Calculations on TiPtSi in P-62m with PET-OMAD-S (machine-learned potential) yield a ΔEf of -1.02 eV/atom.